Computed values

CoCN2 [P63/mmc], -3% biaxial strain in the (0001) plane by rMS-RPBEl → density of states N(E) averaged over approximately E_F ± 0.2 eV 0.334 states/eV per atom, strain-induced change in total energy 12.45 meV/atom, average in-plane stress (σ_xx + σ_yy)/2 (tensile > 0) -7.081 GPa
In2ZrF6 [C2/m], +1% uniaxial strain along [100] by r2SCAN+SOC → strain-induced change in total energy 0.222 meV/atom, axial stress under uniaxial loading (tensile positive) 0.376 GPa
CaNi4O8 [R-3m], -1% uniaxial strain along [0001] by PBEsol+SOC → computed E_gap 0.00 eV
B1 aluminium nitride, -1.5% biaxial strain parallel to (111), zero out-of-plane strain by LDA → computed E_gap 4.70 eV [expt.: unstrained AlN (2H, P63mc): band gap = 6.2 eV (direct)]
LaPtSb [F-43m] by r2SCAN → enthalpy of formation -1.31 eV/atom
MgAgIn [F-43m] by HSE06 (remark: doubtful: it includes the strain energy of another functional's geometry) → enthalpy of formation -0.09 eV/atom
Ag2HgGaF6 [C2/m] by PBEsol (remark: without LO-TO splitting) → ω_max(Γ) 513 cm^-1
CaCu2AlS4 [I-42m] by HSEsol+SOC (remark: doubtful: the average over energy may be far from the value at the Fermi level itself, and can even change the other way) → density of states N(E) averaged over approximately E_F ± 0.2 eV 0.307 states/eV per atom
CoFBr [P2_1/m] by HISS → magnetization M 1.00 Bohr magnetons per atom
Hf3Ti3In2 [C222] by PET-OMAD-S (machine-learned potential) → K_0 109 GPa
WPtMo2S8 [P-6m2] by rVV10 → density of states N(E) averaged over approximately E_F ± 0.4 eV 0.255 states/eV per atom, G_Hill 27.93 GPa, polycrystalline Young's modulus (Hill) 71.06 GPa, C11 165.8 GPa, C12 54.59 GPa, C13 15.78 GPa
MgCd2ZnSO3 [Pm], uniaxially strained by +1.6% along [010], zero transverse strain by PBEsol → strain-induced change in total energy 1.665 meV/atom, axial stress under uniaxial loading (tensile positive) 2.124 GPa
ZrNiCuIn [F-43m] by PBEsol → K_0 146 GPa
Pt5Pb [Cmmm] by GAM → density of states N(E) averaged over approximately E_F ± 0.2 eV 1.022 states/eV per atom
MgCd4Se5 [R3m], +2.4% biaxial strain in the (0001) plane, other dimensions held by r2SCAN+D3(BJ)-ATM → computed E_g^dir 1.230 eV
GaAlB2P4 [Amm2], -2% biaxial strain in the (001) plane by HSE06 → minimum optical phonon frequency ω_min at the Γ point (imaginary modes negative) 108.0 cm^-1
In3GaN4 [I-42m] by r2SCAN → minimum optical phonon frequency ω_min at the Γ point (imaginary modes negative) 129.5 cm^-1, average κ_L at room temperature 62.11 W/(m·K), κ_L perpendicular to c at room temperature 63.51 W/(m·K), phonon thermal conductivity along the c-axis at room temperature 59.31 W/(m·K), isotopically pure lattice thermal conductivity κ_pure at room temperature, averaged over x, y and z 63.22 W/(m·K)
NaLiCdTiO4 [I-4], +3% biaxial strain in the (001) plane by LDA → ⟨ε_∞⟩ 3.679, zero-frequency electronic refractive index (directional average) 1.918, linear birefringence (e-ray index minus o-ray index) 0.029
HgPbSnSe3 [P3m1] by PET-MAD-S 1.6 (machine-learned potential) → minimum optical phonon frequency ω_min at the Γ point (imaginary modes negative) 42.00 cm^-1
La2OTeS [Ima2] by r2SCAN → volume per atom 25.7 Å3/atom
AgCuCl6 [P312] by HSE06 → minimum optical phonon frequency ω_min at the Γ point (imaginary modes negative) -144.6 cm^-1
Sr2AlIn3 [Cm] by PBEsol (remark: without LO-TO splitting) → ω_max(Γ) 237 cm^-1
CdZn5S4Se2 [P3m1] by PBEsol → enthalpy of formation -0.73 eV/atom
Mg3Y6Cu2Ni [Cmmm], +1% biaxial strain parallel to (010), zero out-of-plane strain by HSE06 → computed E_gap 0.00 eV
Ta2TiN3 [Cm] by r2SCAN+SOC → density of states N(E) averaged over approximately E_F ± 0.2 eV 0.544 states/eV per atom
Rh3PtAl4 [Pmmm] by HSE06 (remark: without LO-TO splitting) → ω_max(Γ) 337 cm^-1
BaVN3 [Cmcm], at 8 GPa by r2SCAN → maximum first-shell bond length around barium 2.994 angstrom, relative change in volume ΔV/V_0 -6.992 %
Mg2HfZr7Zn2 [I4mm] by r2SCAN → longitudinal wave velocity of the polycrystalline aggregate 4.617 km/s, polycrystalline shear wave velocity 2.526 km/s, θ_D from the mean sound velocity 300.3 K
Ga4BAs4Sb [R3m] by r2SCAN → minimum optical phonon frequency ω_min at the Γ point (imaginary modes negative) 41.65 cm^-1
V2RhC [R-3m] by r2SCAN → enthalpy of formation -0.57 eV/atom
Ga2Al2BSb5 [R3m] by r2SCAN → enthalpy of formation -0.03 eV/atom
Rb2CaMgAs2 [P-4m2] by r2SCAN (remark: doubtful) → harmonic mean of the directional hole effective masses 1.786 m_e